Simulation summary

r²SCAN predicts that the (111) Si surface in Fd-3m (28.3 Å slab, cut between atomic planes 2.36 Å apart, reconstructed in a cell of 3.85 × 6.66 Å) (remark: may be a surface state) has an energy to raise an electron from the highest filled state to the vacuum level of 5.00 eV.